{"formula": "hafnium zirconate", "sg": "Pc", "case": "Sc_Hf-La_Zr, polar orthorhombic phase, Hf and Zr in alternate (001) planes, charge -1, spin 1/2, about C1 symmetry, nucleus: O with 1 Zr at 2.11 Å, 2 Hf at 2.13 to 2.25 Å and 1 La at 2.46 Å, 4.68 Å from the atom with the most spin", "xc": "DD-PBE0 on HSE06 geometries", "remark": "this charge is never the stable one", "isotropic ¹⁷O hyperfine coupling a [MHz]": -3.21, "axial ¹⁷O hyperfine coupling b (A∥ = a + 2b) [MHz]": -2.53, "quadrupole coupling eQVzz/h of ¹⁷O [MHz]": -1.55, "net spin on the atom (in its Voronoi cell) [electrons]": 0.014}
{"formula": "HfSiO4", "sg": "I41/amd", "case": "Ti on Hf's site next to a vacancy of Hf, charge -1, spin 1/2, about C1 symmetry, nucleus: O with 1 Si at 1.58 Å and 1 Hf at 2.00 Å, 2.9 Å from the atom with the most spin", "xc": "HSE06 hybrid DFT", "remark": "this charge is never the stable one", "isotropic ¹⁷O hyperfine coupling a [MHz]": -3.85, "axial ¹⁷O hyperfine coupling b (A∥ = a + 2b) [MHz]": -4.26, "quadrupole coupling eQVzz/h of ¹⁷O [MHz]": -3.94, "field-gradient asymmetry η": 0.55, "net spin on the atom (in its Voronoi cell) [electrons]": 0.022, "net s spin on the atom (in its PAW sphere) [electrons]": 0.001}
{"formula": "monoclinic hafnium dioxide", "case": "Ta_Hf-Ba_Hf, charge 0, spin 1/2, about C1 symmetry, nucleus: O with 1 O at 2.04 Å and 4 Hf at 2.13 to 2.77 Å, with the most spin", "xc": "HSE06 hybrid DFT", "remark": "this charge is never the stable one", "isotropic ¹⁷O hyperfine coupling a [MHz]": -83.7, "axial ¹⁷O hyperfine coupling b (A∥ = a + 2b) [MHz]": -87.0, "quadrupole coupling eQVzz/h of ¹⁷O [MHz]": -7.44, "field-gradient asymmetry η": 0.11, "net spin on the atom (in its Voronoi cell) [electrons]": 0.528, "net s spin on the atom (in its PAW sphere) [electrons]": 0.014}
{"formula": "alpha-aluminium oxide", "sg": "R-3c", "case": "Zn_Al-Si_Al, charge -1, spin 1/2, about C1 symmetry, nucleus: O with 1 Si at 1.74 Å and 3 Al at 1.88 to 2.09 Å, 1.74 Å from the atom with the most spin", "xc": "PBEsol on HSE06 geometries", "remark": "this charge is never the stable one", "isotropic ¹⁷O hyperfine coupling a [MHz]": -108, "axial ¹⁷O hyperfine coupling b (A∥ = a + 2b) [MHz]": -6.90, "net spin on the atom (in its Voronoi cell) [electrons]": 0.052}
{"formula": "m-zirconium oxide", "case": "Si_Zr-Ge_Zr, charge +1, spin 1/2, about C1 symmetry, nucleus: O with 3 Zr at 2.03 to 2.21 Å, 2.79 Å from the atom with the most spin", "xc": "DD-PBE0 on HSE06 geometries", "isotropic ¹⁷O hyperfine coupling a [MHz]": -4.21, "axial ¹⁷O hyperfine coupling b (A∥ = a + 2b) [MHz]": -4.47, "quadrupole coupling eQVzz/h of ¹⁷O [MHz]": -0.52, "net spin on the atom (in its Voronoi cell) [electrons]": 0.025}